First-principles data

cubic InP (F-43m, #216), Pt_i defect, neutral charge state by HSE06 hybrid DFT (remark: from a small supercell, whose images affect the defect strongly; rough, as an atom is too loosely held to be harmonic) => force constant k of the Pt–P stretch (2 nearest P atoms) 5.5 eV/Å², spring constant for stretching between platinum and the closest indium atom 8.2 eV/Å², Pt–P stretching force constant for the 3rd nearest P atom 0.1 eV/Å², k_stretch(Pt–In) for the 2nd–3rd closest In atoms to Pt 3.1 eV/Å²
wurtzite ZnO (P63mc, #186), Pt_Zn defect, total magnetization (μB): 0 for q = 0, 1 for q = -1, metastable minimum for q = 0 by DD-r²SCAN (remark: a lower electronic state was found; such values missed their lab check) => vertical photoionization energy for electron emission from charge state -1 1.67 eV, vertical PL energy, valence band hole captured by the defect at q = -1 1.68 eV
interstitial Sn in amorphous LaAlO3, net charge +2, mean of the cells by r2SCAN meta-GGA (remark: not checked against measurements; a learned potential made the glass; a lower path may be missing) => migration barrier over 10 Å from the lowest-energy site 3.10 eV
hydroxylated m-ZrO2(-111) slab with 4.5 bridge-bonded OH per nm² of surface, C atom (bonded to 3 H and N; one of 4 alike) of intact adsorbed Hf(NEtMe)4, adsorption density 0.75 nm⁻² by r²SCAN ΔSCF on r²SCAN+rVV10 geometries (remark: not checked against measurements; at best metastable, as a reacted form is lower; a bond of the surface opens) => C 1s core-level shift (CLS) vs. C bonded to 3 H and N in gas-phase TEMAH, averaged over 4 such atoms -1.21 eV, initial-state effect on the C 1s CLBE shift, referenced to C bonded to 3 H and N in Hf(NEtMe)4 vapor, mean over 4 such atoms -0.09 eV, C 1s CLS final-state contribution (ref. C bonded to 3 H and N, gaseous Hf(NEtMe)4, mean over 4 such atoms) -1.12 eV
splitting of surface-bound MoO2Br2 into adsorbed MoOBr2 and one oxygen adatom on the silicon-terminated (112) face of tetragonal MoSi2 precovered with 8.1 chlorine atoms per square nanometer, slab area 1.24 × 10⁻¹⁴ cm² per cell by r²SCAN+rVV10//rev-vdW-DF2 (remark: the same calculation in rev-vdW-DF2 missed its lab check on clean surfaces' barriers; the surface itself rearranges; an adsorbed state may be short-lived; the layer has a lower arrangement that the search missed; the layer rearranges into a higher form than its reference, and a lower one may exist; may include a further rebuilding of the surface; the top lies below the separated reactants or products) => intrinsic activation energy of the surface step, from the adsorbed reactant -0.03 eV
Rh (Fm-3m, #225), cleavage along a (111) plane doped with Sc at Rh sites, 4.0 Sc atoms/nm² (1 per 4 primitive surface cells), charge-neutral supercell, cleaved between atomic layers 2.19 Å apart by RPBE on rescaled r²SCAN geometries (remark: not checked against measurements; may be of another magnetic state) => change in the work of rigid separation from the pure host value, per scandium atom -0.06 eV, rigid-block cohesive strength estimated at the separation of maximum traction in r2SCAN 27.6 GPa, relative change in maximum cleavage stress with respect to the pristine crystal, estimated at the separation where the r²SCAN traction peaks -7.5 %
β-Si3N4(0001) with 6.0 NH2 and 6.0 NH per nm², etch step (*N)2(*NH)SiCl + HCl(g) → (*N)(*NH)SiCl2 + *NH (HCl breaking the Si-N back bond (to *N)), 1.50 nm² cell by HSE06-D3(BJ)//r²SCAN+rVV10 with a ωB97M-V cluster correction (remark: not checked against measurements; a proton is already shared or passed in the adsorbed state) => binding energy of the reactant to the surface (negative if bound) -1.02 eV
tetragonal SrTiO3 (I4/mcm, #140), Mn_Ti defect, net spin moment: 4 μB for charge -1, 5 μB for charge -2 by r2SCAN meta-GGA (remark: one charge would lose its carrier to a band; depends on the cell's size; may include a distortion of the host itself; such energies were too low in their lab check) => vertical photoionization energy for electron emission from charge state -2 0.97 eV, vertical PL energy, valence band hole captured by the defect at q = -2 1.33 eV
SiF2I2 adsorbed on Si-terminated ZrSi2(021) (axes c < a < b) by optB88-vdW//rev-vdW-DF2 (remark: the same calculation in rev-vdW-DF2 missed its lab check; some starts fell apart, so it may be short-lived) => adsorption energy, with more negative values meaning stronger binding -0.68 eV, formation energy (gas-phase reference states: HF, SiH4, HI, H2) -4.58 eV
Ge(110) with one H on every top Ge atom after H→Cl exchange of 6.6 per nm², removal of one surface atom as GeCl2(g), periodic surface cell, 1.36 nm² in area by RPBE//r²SCAN+rVV10 (remark: not checked against measurements; an upper bound) => energy cost of removal at the easiest site found, with any ligands abstracted from the surface 0.49 eV
gaseous Co(C2Me2)(CO)2(NO)⁻, doublet, anion of: (2-butyne)dicarbonyl(nitrosyl)cobalt by ωB97X-D3(BJ) => shortest centre–ligand Co–C bond distance 1.782 Å, max. central atom-ligand distance d(Co-C) 1.922 Å, Co–N distance 2.069 Å, angle between two Co–C bonds 110 degrees, C-Co-C2Me2 angle 121 degrees, C-Co-N bond angle 94 degrees
wurtzite GaN co-doped with Be (25% of cation sites) and Ge (25% of cation sites), zero stress, one Ga24Be12Ge12N48 special quasirandom structure (SQS), single-domain by DFT (PBEsol) (remark: not checked against measurements) => C11 353 GPa, C12 116 GPa, C13 86 GPa, C33 391 GPa, C44 100 GPa
β-Ga2O3 (C2/m) with Bi on 4.17% of the Ga sites (1.6×10²¹ cm⁻³), periodic array of neutral dopants, site beside 6 O, at the undoped r2SCAN lattice, site symmetry m, no spin-orbit coupling by LAK on r²SCAN geometries (remark: not checked against measurements) => change in energy with doping of the lowest level arising from valence band edge splitting -0.067 eV, spectral weight carried by the lowest component of the split valence band maximum 14 %, E_v(doped) − E_v(undoped) for the second-lowest sublevel of the split edge 0.005 eV, spectral weight of the second-lowest VBM-derived level 72 %
clean Si(001)-2×1, reaction Si3H8(g) → SiH(SiH3)2* + H* (dissociative adsorption) at facing atoms of two dimer rows (bare Si and bare Si), 2.36 nm² cell by r²SCAN+rVV10 (remark: not checked against measurements; a state with two lone dangling bonds may have a lower, spin-polarized form) => energy change on forming the product from the separated reactants -2.48 eV
H interstitial in an amorphous Sn-Zn mixed oxide (Sn:Zn = 2:1 by moles of metal), site mean by HSE06 hybrid DFT (remark: a learned potential made the glass; not checked against measurements; leaves out levels buried in the valence band, so may be too shallow; some of its traps are shallow in r2SCAN, and may ionise in a larger cell) => filled Kohn-Sham defect level relative to the conduction band minimum, charge -1, as a hydroxyl beside two trapped electrons -0.94 eV
m-HfO2, Ba_Hf–Ta_Hf pair, charge -2, spin 1/2, about C1 symmetry, nucleus: Hf with 7 O at 2.04 to 2.23 Å, 3.38 Å from the atom with the most spin by PBEsol on HSE06 geometries => N↑ − N↓ in the atom's Voronoi cell 0.011 electrons
gaseous AlMeI, name: iodo(methyl)aluminium by G0W0@ωB97X-D3(BJ)//ωB97X-D3(BJ) (remark: not checked against measurements) => binding energy of occupied level 1, counted from the highest, with levels of like energy grouped 7.9 eV, binding energy of occupied level 2, counted from the highest, with levels of like energy grouped 9.9 eV, binding energy of occupied level 3, counted from the highest, with levels of like energy grouped 10.0 eV, binding energy of occupied level 4, counted from the highest, with levels of like energy grouped 10.6 eV, binding energy of occupied level 5, counted from the highest, with levels of like energy grouped 11.1 eV, binding energy of occupied level 6, counted from the highest, with levels of like energy grouped 12.8 eV
AlH(CH3)2I adsorbed on η2-CuAl(001) terminated by Al and Cu (axes b < c < a) by optB88-vdW//rev-vdW-DF2 (remark: the same calculation in rev-vdW-DF2 missed its lab check) => formation energy relative to Al(s), CH4(g), HI(g) and H2(g) -2.00 eV
α-cristobalite SiO2(101) with 4.9 Cl per nm², etch step (*O)SiCl3 + Cl2(g) → *OCl + SiCl4(g) (Cl2 breaking the last Si-O back bond; once the site has reacted with 2 HCl), 1.63 nm² cell by r²SCAN+rVV10 (remark: this method missed its lab check on barriers; a lower path may exist) => E_a (from the adsorbed state) 2.72 eV, transition-state energy relative to the separated reactants 2.45 eV, reverse barrier height measured from the adsorbed product state 1.39 eV, maximum energy increase from any state to any later state along the reaction path, counting desorption 2.72 eV
gaseous Ta(C5H7N2)5 (C5H7N2 has SMILES Cc1cc(C)[n-]n1), of the crystal in space group P21/c, Z = 4 (primitive cell) by rev-vdW-DF2 => dipole moment 4.19 D, average length of the Ta–N bonds 2.124 Å
reaction Al(CH3CH(CH2)CH3)3* → Al(CH3CH(CH2)CH3)2* + CH3CH(CH2)CH3* on Al/Ni-terminated NiAl(110) precovered with 1.2 acac per nm², 1.64 nm² cell, acac: acetylacetonate by RPBE//rev-vdW-DF2 (remark: the saddle has no imaginary mode on a rigid slab; the reactant is unbound in this method, so this means little; the top lies below the separated reactants or products) => intrinsic activation energy of the surface step, from the adsorbed reactant -0.48 eV
uncoated RuAl(110) substrate, ordered monolayer of the sulfonic acid C4H10O3S (R-SO3H → RSO3* + ½ H2, R = butyl), 3.99 molecules per square nanometre, with 1 in the computational cell by rev-vdW-DF2 (remark: this kind of calculation missed its lab check; r2SCAN+rVV10's magnetism here may be an artefact; such tilts were far too large) => chain tilt angle from the surface normal 37 degrees
InGaZnO4 (P2/m, #10), Al_Zn–Li_Zn pair, Ga and Zn ordered in rows, charge +1, spin 1/2, about C1 symmetry, nucleus: In with 6 O at 2.15 to 2.26 Å, 3.12 Å from the atom with the most spin by r²SCAN on HSE06 geometries => ¹¹⁵In nuclear quadrupole coupling constant 197 MHz, N↑ − N↓ in the atom's Voronoi cell -0.003 electrons
W on Hf's site near the interface of amorphous HfO2 on monolayer WS2, 2.3 Å into the amorphous HfO2 from interface 1, at a site bonded to 6 O by r²SCAN+rVV10 (remark: one site in one model; not converged with the cell's size; the same calculation in HSE06 missed its lab check) => spacing of the (q/q−1) and (q+1/q) charge transition levels, U_eff = ε(q/q−1) − ε(q+1/q), at q = +1 0.26 eV